DFT results

Q: What does PBEsol give for the (11-20) surface of titanium vanadium carbide TiV₂C₂ (R-3m, No. 166) (thickness t = 8.8 Å)?
A: The specific surface energy is 3.57 J/m2.